With GAM, we obtain for Al6C3N2 (space group R-3m, No. 166) (under uniaxial strain of -0.5% in the [1-100] direction) an elastic strain energy of 0.229 meV per atom and a uniaxial tensile stress (negative in compression) of -1.272 GPa.
Calculations on paraelectric LiTaO3 (shear strain of +6.75% between the [0001] and [1-100] directions) with r2SCAN meta-GGA yield an elastic strain energy of 18.30 meV per atom and a shear stress component of 8.142 GPa.
Calculations on Cd2Hg4Se3S3 (space group P1) (+2% biaxial strain in the (010) plane, other dimensions held) with GGA-PBEsol yield an elastic strain energy of 7.559 meV per atom and an average in-plane stress (tensile positive) of 2.283 GPa.
Calculations on Na5CuO2Te (space group P4/mmm, No. 123) (shear strain of +1.2% between the [100] and [001] directions) with r2SCAN meta-GGA yield an elastic strain energy of 0.118 meV per atom and a shear stress component of 0.138 GPa.
With r2SCAN meta-GGA, we obtain for the hafnium tantalum vanadium carbide HfTaV2C4 (space group C2/m, No. 12) (+4.5% [100] uniaxial strain, lateral dimensions fixed) an elastic strain energy of 34.68 meV per atom and a uniaxial tensile stress (negative in compression) of 23.30 GPa.
Calculations on CsNaBi2Ti4O12 (space group Amm2, No. 38) ((001) plane strained biaxially by -1%) with r2SCAN meta-GGA yield an elastic strain energy of 1.638 meV per atom and an average in-plane stress (tensile positive) of -1.812 GPa.
With rev-vdW-DF2, we obtain for MoO3-II (space group P21/m) (-3% uniaxial strain along [100]) an elastic strain energy of 6.426 meV per atom and a uniaxial tensile stress (negative in compression) of -5.454 GPa.
With r2SCAN meta-GGA, we obtain for the zinc rhodium silicide ZnRhSi2 (space group P4/nmm, No. 129) (under uniaxial strain of +4.5% in the [010] direction) (remark: doubtful) an elastic strain energy of 9.393 meV per atom.
With PET-OMAD-S (machine-learned potential), we obtain for the Ba-Pt-Cu compound BaPt3Cu2 (space group P6/mmm, No. 191) (+2.4% [0001] uniaxial strain, lateral dimensions fixed) an elastic strain energy of 6.853 meV per atom and a uniaxial tensile stress (negative in compression) of 5.041 GPa.
With SevenNet-l3i5 (machine-learned potential), we obtain for Cu3SbS4 (space group P-43m, No. 215) (under biaxial strain of -3% in the (110) plane, other dimensions fixed) an elastic strain energy of 7.528 meV per atom and an average in-plane stress (tensile positive) of -2.029 GPa.
Calculations on CdTl4P4Se (space group R3m, No. 160) (+3.6% [1-100] uniaxial strain, lateral dimensions fixed) with r2SCAN meta-GGA yield an elastic strain energy of 9.702 meV per atom and a uniaxial tensile stress (negative in compression) of 3.108 GPa.
Calculations on ordered In0.5Ga0.5N (space group R3m, No. 160) (shear strain of +1.2% between the [11-20] and [1-100] directions) with SevenNet-0+D3(BJ) (machine-learned potential) yield an elastic strain energy of 0.431 meV per atom and a shear stress component of 0.846 GPa.
With MEAM (force field), we obtain for the Fe-Co-Ni compound Fe5CoNi (space group Cm, No. 8) ((100) plane strained biaxially by -4.5%) an elastic strain energy of 11.91 meV per atom and an average in-plane stress (tensile positive) of 0.487 GPa.
With MACE-MPA-0 (machine-learned potential), we obtain for Mn6B2Si (space group Immm, No. 71) ((100) plane strained biaxially by -0.8%) an elastic strain energy of 1.352 meV per atom and an average in-plane stress (tensile positive) of -2.837 GPa.
Calculations on MgSc2Fe (space group P4/mmm) (+2% biaxial strain in the (001) plane) with SevenNet-0 (machine-learned potential) yield an elastic strain energy of 4.688 meV per atom and an average in-plane stress (tensile positive) of 1.811 GPa.
With r2SCAN meta-GGA, we obtain for Cd4HgTe2Se3 (space group Cm) (+3% biaxial strain in the (100) plane, other dimensions held) an elastic strain energy of 16.37 meV per atom and an average in-plane stress (tensile positive) of 2.757 GPa.